First-principles data

Compound, Symmetry, System, Functional, Density of states within about 0.4 eV of the Fermi level [states/eV per atom]
Pd₁₃Te₃, "Fd3̄m, no. 227", -, r²SCAN+SOC, 0.586
Mo₄Cr₅, "I4/mmm, no. 139", "neutral vacant Cr site (8-fold site), 27 atoms per supercell", PBEsol, 0.786
Y₆Lu₂O, "Fm3̄m, no. 225", -, MS1, 1.243
Y₄As₃Te, "P6₃/mmc, no. 194", "neutral vacant As site (site 1 of 2), 48 atoms per supercell", rev-vdW-DF2, 0.320